Ba3MoS6 (space group Pbcn) was studied in r2SCAN meta-GGA, where its average volume per atom equals 29.6 Å³ per atom.
ZrCu₂O₃ (space group P2₁/c) was studied in r2SCAN meta-GGA, where its average volume per atom equals 13.1 Å³ per atom.
TiTa3N6 (space group P63/mcm) was studied in r2SCAN meta-GGA, where its average volume per atom equals 11.8 Å³ per atom.
Mg₆As (space group P-1) was studied in r2SCAN meta-GGA, where its average volume per atom equals 23.0 Å³ per atom.
ZrSc₄N₂ (space group Cmc2₁) was studied in r2SCAN meta-GGA, where its average volume per atom equals 17.0 Å³ per atom.
Within r2SCAN+rVV10, MgCu₂GeSe₄ (space group Pmn2₁) is found to have an average volume per atom of 22.3 Å³ per atom.
MnFe2Co2 (space group R-3m) was studied in r2SCAN meta-GGA, where its average volume per atom equals 11.8 Å³ per atom.
AgMnVO4 (space group Pnma) was studied in r2SCAN+U, where its average volume per atom equals 12.5 Å³ per atom.